First-principles data

With DFT (r2SCAN), we obtain for TlGe3TaO9 (space group P-6c2) a Tl 6s PDOS per atom integrated over occupied states of 1.9, an occupied Tl 6s band center relative to the valence band maximum of -1.89 eV, a Tl 6p PDOS per atom integrated over occupied states of 0.4, an occupied Tl 6p band center relative to the valence band maximum of -2.07 eV, a Ge 4s PDOS per atom integrated over occupied states of 0.5 and an occupied Ge 4s band center relative to the valence band maximum of -7.47 eV. Calculations on MnFe3As4 (space group Pm) with DFT (r2SCAN) yield a Mn 3d PDOS per atom integrated over occupied states of 5.7, a Mn 3d-band center vs. EF (occupied states) of -2.98 eV, a Fe 3d PDOS per atom integrated over occupied states of 6.8, a Fe 3d-band center vs. EF (occupied states) of -2.48 eV, an As 4s PDOS per atom integrated over occupied states of 1.7 and an As 4s-band center vs. EF (occupied states) of -11.83 eV. Calculations on Y2ScMg6 (space group P6/mmm) with DFT (r2SCAN) yield an Y 4d PDOS per atom integrated over occupied states of 2.7, an Y 4d-band center vs. EF (occupied states) of -1.19 eV, a Sc 3d PDOS per atom integrated over occupied states of 2.0 and a Sc 3d-band center vs. EF (occupied states) of -0.89 eV. Calculations on MgMn2Sb4O12 (space group P1) with r²SCAN+U yield a Mn 3d PDOS per atom integrated over occupied states of 5.1, an occupied Mn 3d band center relative to the valence band maximum of -2.70 eV, a Sb 5s PDOS per atom integrated over occupied states of 1.0, an occupied Sb 5s band center relative to the valence band maximum of -8.45 eV, a Sb 5p PDOS per atom integrated over occupied states of 1.2 and an occupied Sb 5p band center relative to the valence band maximum of -5.70 eV. With DFT (r2SCAN), we obtain for NiIr2Zn8 (space group Immm) a Ni 3d PDOS per atom integrated over occupied states of 9.1, a Ni 3d-band center vs. EF (occupied states) of -1.83 eV, an Ir 5d PDOS per atom integrated over occupied states of 8.7, an Ir 5d-band center vs. EF (occupied states) of -2.57 eV, a Zn 3d PDOS per atom integrated over occupied states of 10 and a Zn 3d-band center vs. EF (occupied states) of -7.49 eV. Calculations on Sr6Si5N2 (space group Pmmn) with DFT (r2SCAN) yield a Si 3p PDOS per atom integrated over occupied states of 3.3, a Si 3p-band center vs. EF (occupied states) of -2.59 eV, a N 2p PDOS per atom integrated over occupied states of 4.6 and a N 2p-band center vs. EF (occupied states) of -3.35 eV. With r²SCAN+rVV10, we obtain for Cd(C4H3N2Cl)2(SCN)2 (space group P-1) a H 1s PDOS per atom integrated over occupied states of 0.6, an occupied H 1s band center relative to the valence band maximum of -6.21 eV, a S 3p PDOS per atom integrated over occupied states of 4.3, an occupied S 3p band center relative to the valence band maximum of -1.80 eV, a Cl 3p PDOS per atom integrated over occupied states of 5.0 and an occupied Cl 3p band center relative to the valence band maximum of -3.34 eV. Calculations on TaVRuAl (space group F-43m) with DFT (r2SCAN) yield an Al 3p PDOS per atom integrated over occupied states of 2.4 and an Al 3p-band center vs. EF (occupied states) of -3.46 eV. Calculations on Cs2KTbCl6 (space group Fm-3m) with r²SCAN+rVV10 yield a Cs 5p PDOS per atom integrated over occupied states of 6.0, an occupied Cs 5p band center relative to the valence band maximum of -6.05 eV, a K 3p PDOS per atom integrated over occupied states of 6.0, an occupied K 3p band center relative to the valence band maximum of -10.58 eV, a Tb 5d PDOS per atom integrated over occupied states of 1.7 and a Cl 3p PDOS per atom integrated over occupied states of 5.6. Calculations on Cu(IO3)2 (space group P21/m) with r²SCAN+rVV10 yield a Cu 3d PDOS per atom integrated over occupied states of 9.2, an occupied Cu 3d band center relative to the valence band maximum of -2.18 eV, an I 5p PDOS per atom integrated over occupied states of 2.2, an occupied I 5p band center relative to the valence band maximum of -5.98 eV, an O 2p PDOS per atom integrated over occupied states of 4.9 and an occupied O 2p band center relative to the valence band maximum of -3.47 eV. With r²SCAN+rVV10, we obtain for C4H5BrN2S (space group Pca21) a S 3p PDOS per atom integrated over occupied states of 4.3, an occupied S 3p band center relative to the valence band maximum of -1.27 eV, a Br 4p PDOS per atom integrated over occupied states of 5.7 and an occupied Br 4p band center relative to the valence band maximum of -0.67 eV. Calculations on Fr2O (space group R-3m) with r²SCAN+rVV10 yield an O 2p PDOS per atom integrated over occupied states of 5.4 and an occupied O 2p band center relative to the valence band maximum of -0.40 eV.